Computed values

According to r²SCAN+rVV10, BaSrTiSe4(010) surface (P2_1/m) (terminated by Se over BaSrTiSe2) has a half the trace of the surface stress tensor (tensile positive) of 0.0 N/m.
According to r²SCAN with HSE06 band edges, the As self-interstitial (As_i) in GaAl3As4 (P-43m) (remark: further charges may be stable) has a (-/+) CTL above the VBM of 1.08 eV and a (-/+) CTL below the CBM of 0.82 eV.
At the r²SCAN+rVV10 level, a neutral vacant Ni site (VNi) in NbNiTe5 (Cmcm) (Ni-rich) shows an E_f (unrelaxed) of 1.65 eV and a ΔM_tot of 0.0 Bohr magnetons.
At the r²SCAN level, WFeB(001) surface (Pnma) (terminated by Fe over B) shows a surface energy γ of 3.2 J/m2.
According to r²SCAN with HSE06 band edges, N on O's site in La2SiO5 (C2/c) (site 8f at 0.2 0.44 0.43) has a number of unpaired electrons per defect of charge +1 of 2, a number of unpaired electrons per defect of charge 0 of 1 and a number of unpaired electrons per defect of charge -1 of 0.00.
According to r²SCAN, a random mixed crystal of Cu0.367Ag0.633GaO2 (R-3m) has a mean first-shell distance R for Ag–O pairs of 2.07 angstrom and a mean first-shell distance R for Cu–O pairs of 1.90 angstrom.
According to r²SCAN with HSE06 band edges, Ni replacing Sn (NiSn) in Zn2SnSiAs4 (I-4) (remark: further charges may be stable) has a number of unpaired electrons per defect of charge +2 of 0.00, a number of unpaired electrons per defect of charge +1 of 1 and a number of unpaired electrons per defect of charge -2 of 2.
According to r²SCAN with HSE06 band edges, a vacant S site (VS) in marrite (AgPbAsS3) (site 4e at 0.28 0.05 0.16) (remark: further charges may be stable) has a PL FWHM (300 K, electron capture, initial charge +2) of 0.38 eV.